Q: What does DFT (r2SCAN) give for monoclinic Al3Ga3In2N8 (Pm) (-3% biaxial strain in the (001) plane, other dimensions held)?
A: The orientationally averaged effective hole mass (harmonic average) is 0.681 mₑ, the E_strain is 32.28 meV/atom and the direction-averaged in-plane stress σip (positive for tension) is -14.91 GPa.

Q: What does SevenNet-0 (machine-learned potential) give for InGaScN3 (I4mm)?
A: The atomic volume is 12.2 Å³/atom.

Task: estimate the DFT (LDA) result for trigonal ordered Mg0.5Zn0.5O (P3m1) (+1.5% biaxial strain in the (0001) plane).
Answer: E_strain 3.104 meV/atom and direction-averaged in-plane stress σip (positive for tension) 2.814 GPa

Task: estimate the rev-vdW-DF2 result for trigonal Sn3VS7Se (P3m1).
Answer: average DOS within approximately ±0.4 eV of the Fermi level 0.305 states/eV per atom, spin polarization near the Fermi level 68.67 % and largest atomic spin magnetic moment 1.235 μ_B

Task: estimate the SevenNet-0 (machine-learned potential) result for hexagonal AlTiO3 (P63/mmc).
Answer: total-energy difference E − E_R32 180.8 meV/atom

Q: What does DFT (LDA) give for Ge4SSe2Te (Cm) (remark: doubtful)?
A: The orientationally averaged effective hole mass (harmonic average) is 0.438 mₑ.

Q: What does DFT-PBEsol give for trigonal SnSi2Ge3 (P3m1) (+0.8% uniaxial strain along [1-100])?
A: The unit-cell edge length a is 4.076 Å, the lattice parameter c is 9.971 Å, the crystallographic density Dx is 4.571 g/cc, the average nearest-neighbor distance is 2.454 Å, the d_min(Ge–first shell) is 2.392 Å and the longest Ge bond length in the first coordination shell is 2.561 Å.

Q: What does DFT (r2SCAN) give for orthorhombic Ti5HfSi6 (Pmmm)?
A: The unit-cell edge length a is 3.677 Å, the unit-cell edge length b is 4.249 Å, the lattice parameter c is 11.46 Å, the crystallographic density Dx is 5.440 g/cc, the average nearest-neighbor distance is 2.635 Å and the d_min(Ti–first shell) is 2.609 Å.

Q: What does DFT-PBEsol give for monoclinic W2Nb5TiC4 (Pm) (+1.6% uniaxial strain along [001])?
A: The calculated band-gap energy is 0.00 eV.

Q: What does DFT-PBEsol give for SnGe (P63mc)?
A: The atomic volume is 28.5 Å³/atom.

Task: estimate the PBE+D3(BJ) result for hexagonal WTaS4 (P-6m2) (-1% biaxial strain in the (0001) plane).
Answer: atomic volume 17.8 Å³/atom

Q: What does DFT-PBEsol give for Li2V2O3Te3 (R3)?
A: The magnetic moment per atom is 0.39 μB per atom.